First-principles data

| compound | case | theory | remark | result |
|---|---|---|---|---|
| a free-standing (100) film of 6 cation layers cut from antipolar orthorhombic (Pbca) HfO2 | indexed on a 10.0 × 5.2 × 5.0 Å cell, 2×1 cell, bare | one-shot HSE06 on r²SCAN+rVV10 orbitals and geometries | not checked against measurements; the k-mesh can miss a band edge | electron affinity (EA) based on the bulk conduction band edge, averaged over the top and bottom surfaces 3.26 eV |
| Pca2_1 ZrO₂ (100) slab in vacuum (5 cation layers) | polar axis c, bare | one-shot HSE06 on r²SCAN+rVV10 orbitals and geometries | not checked against measurements; it may have no barrier to the lower form; only metastable; the k-mesh can miss a band edge | electron affinity (EA) based on the bulk conduction band edge, averaged over the top and bottom surfaces 2.91 eV |
| substrate-free Hf₀.₅Zr₀.₅O₂ film 3 cation layers thick, cut parallel to the (111) plane of the monoclinic P21/c crystal | Hf and Zr in alternate planes, in-plane lattice relaxed, with areas as cut, bare | one-shot HSE06 on r²SCAN+rVV10 orbitals and geometries | not checked against measurements; the k-mesh can miss a band edge | electron affinity (EA) based on the bulk conduction band edge, averaged over the top and bottom surfaces 2.58 eV |
| freestanding rutile-type TiO₂ (P42/mnm) nanosheet with (110) faces and a thickness of 4 cation layers | 2×1 cell, with 4 H2O taken up on each face per 38 Å² cell | one-shot HSE06 on r²SCAN+rVV10 orbitals and geometries | not checked against measurements; some molecules are loosely bound and turn easily; sensitive to the arrangement of H; one-shot gaps come out too wide in this compound; the k-mesh can miss a band edge | electron affinity averaged over both surfaces 3.31 eV; theoretical bandgap (counting any surface states) 3.97 eV |
| wurtzite GaN (112̄0) slab model (space group P63mc, 10 cation layers, no substrate) | with 1 NH3 taken up on each face per 29 Å² cell | one-shot HSE06 on r²SCAN+rVV10 orbitals and geometries | not checked against measurements; sensitive to the arrangement of H; the k-mesh can miss a band edge | electron affinity (EA) based on the bulk conduction band edge, averaged over the top and bottom surfaces 2.82 eV |
| (100)-cut slab of θ-Al₂O₃ (C2/m) with 2 cationic layers and vacuum on both sides | indexed on a 11.8 × 2.9 × 5.6 Å cell, bare | HSE06 on r²SCAN+rVV10 geometries | not checked against measurements; the k-mesh can miss a band edge | electron affinity (EA) based on the bulk conduction band edge, averaged over the top and bottom surfaces 1.29 eV |
| a free-standing (101) film of 10 cation layers cut from rutile (P42/mnm) SnO2 | bare | r²SCAN+rVV10 | not checked against measurements; the k-mesh can miss a band edge | electron affinity (EA) based on the bulk conduction band edge, averaged over the top and bottom surfaces 6.02 eV |
| a free-standing (111) film of 6 cation layers cut from cubic (fluorite, Fm-3m) CeO2 | bare | one-shot HSE06 on r²SCAN+rVV10 orbitals and geometries | not checked against measurements; one-shot gaps come out too wide in this compound; the k-mesh can miss a band edge | electron affinity averaged over both surfaces 2.76 eV; theoretical bandgap (counting any surface states) 4.41 eV |
| unsupported 6-cation-layer slab model of the (011̄2) surface of α-Ga₂O₃ (corundum, R3̄c) | indexed on a 5.0 × 5.0 × 13.4 Å cell, bare | r²SCAN+rVV10 | not checked against measurements; the k-mesh can miss a band edge | electron affinity (EA) based on the bulk conduction band edge, averaged over the top and bottom surfaces 3.76 eV |